Within DFT (PBEsol), Bi1 Ge1 Te2 Y4 (P2/m, No. 10) is found to have a transverse wave speed cT in a polycrystalline solid of 2.418 km s⁻¹ and a Debye temperature derived from elastic moduli of 263.3 K.

Within PET-MAD-S 1.6 (machine-learned potential), As2 Ba2 Ca1 Cd2 Mg1 P2 (Cm, No. 8) is found to have a transverse wave speed cT in a polycrystalline solid of 2.440 km s⁻¹ and a Debye temperature derived from elastic moduli of 271.3 K.

Within PET-MAD-S 1.6 (machine-learned potential), ordered Ta0.5Nb2.5B4 (C2, No. 5) is found to have a transverse wave speed cT in a polycrystalline solid of 4.778 km s⁻¹ and a Debye temperature derived from elastic moduli of 715.2 K.

ordered Sr2Pt2In0.5Ga0.5Sn3 (P1, No. 1) was studied in PET-MAD-S 1.6 (machine-learned potential), where its transverse wave speed cT in a polycrystalline solid equals 1.712 km s⁻¹ and its Debye temperature derived from elastic moduli equals 195.4 K.

Within PET-OMat-S (machine-learned potential), ordered V6Mo0.5W0.5 (P-1, No. 2) is found to have a transverse wave speed cT in a polycrystalline solid of 1.790 km s⁻¹ and a Debye temperature derived from elastic moduli of 252.6 K.

Cd9 Ce1 Y2 (Immm, No. 71) was studied in PET-OMat-S (machine-learned potential), where its transverse wave speed cT in a polycrystalline solid equals 1.624 km s⁻¹ and its Debye temperature derived from elastic moduli equals 188.4 K.

Al1 Mg2 Na1 S2 Se2 (Fmm2, No. 42) was studied in MACE-MPA-0 (machine-learned potential), where its transverse wave speed cT in a polycrystalline solid equals 2.300 km s⁻¹ and its Debye temperature derived from elastic moduli equals 263.1 K.

Within PET-MAD-S 1.6 (machine-learned potential), Hf1 N6 W3 Zr2 (P3, No. 143) is found to have a transverse wave speed cT in a polycrystalline solid of 3.615 km s⁻¹ and a Debye temperature derived from elastic moduli of 528.0 K.

Within SevenNet-0 (machine-learned potential), Co2 Ni8 Pd1 Pt1 (C2/m, No. 12) is found to have a transverse wave speed cT in a polycrystalline solid of 2.511 km s⁻¹ and a Debye temperature derived from elastic moduli of 371.9 K.

Ba4 Co2 Cu4 O4 S3 Se1 (Amm2, No. 38) was studied in PET-OMat-S (machine-learned potential) (remark: doubtful: it relaxed to a cell whose proportions differ from the given one's by over 8%), where its transverse wave speed cT in a polycrystalline solid equals 2.518 km s⁻¹ and its Debye temperature derived from elastic moduli equals 318.6 K.

B6 La2 Y1 (R-3m, No. 166) was studied in PET-OMat-S (machine-learned potential), where its transverse wave speed cT in a polycrystalline solid equals 4.379 km s⁻¹ and its Debye temperature derived from elastic moduli equals 603.7 K.

Co4 Fe1 Pd4 Pt1 (Pmm2, No. 25) was studied in EAM (force field), where its transverse wave speed cT in a polycrystalline solid equals 2.335 km s⁻¹ and its Debye temperature derived from elastic moduli equals 331.6 K.

Within DFT (LDA), Ba1 I1 Na1 O6 Sr1 (F-43m, No. 216) is found to have a transverse wave speed cT in a polycrystalline solid of 3.147 km s⁻¹ and a Debye temperature derived from elastic moduli of 439.4 K.

Ta2NbMo9 (Immm) was studied in DFT (r2SCAN), where its transverse wave speed cT in a polycrystalline solid equals 3.116 km s⁻¹ and its Debye temperature derived from elastic moduli equals 410.8 K.

Cs2 Se1 Sn1 Te3 Zn1 (Cm, No. 8) was studied in PET-OMat-S (machine-learned potential), where its transverse wave speed cT in a polycrystalline solid equals 1.183 km s⁻¹ and its Debye temperature derived from elastic moduli equals 115.8 K.

Within MACE-MPA-0+D3(BJ) (machine-learned potential), Be2GeSiAs3P (P1) is found to have a transverse wave speed cT in a polycrystalline solid of 3.320 km s⁻¹ and a Debye temperature derived from elastic moduli of 417.1 K.